DFT results

α-cristobalite SiO2(101) with 4.9 single Si-OH groups per nm², reaction O-BH2* + O3 → O-BH(OOOH)* (oxidant's insertion; following O-H* + BH3 → O-BH2* + H2; the grafted B is bonded to one O of the surface), 1.63 nm² slab cell | ωB97M-V//r2SCAN+rVV10 (remark: not checked against measurements) | adsorption energy before reaction (negative if bound): -0.26 eV | reaction energy (from the separated reactants to the product): -4.51 eV
Br-terminated Ge(100)-(2×1) (one Br per dimer atom), etch step (*Ge)2(*GeBr)GeBr + Br2(g) → (*Ge)(*GeBr)GeBr2 + *GeBr (Br2 breaking the Ge-Ge back bond), periodic slab with a lateral area of 1.28 nm² | HSE06-D3(BJ)//r2SCAN+rVV10 (remark: not checked against measurements) | adsorption energy before reaction (negative if bound): -0.27 eV | reaction energy (from the separated reactants to the product): -0.54 eV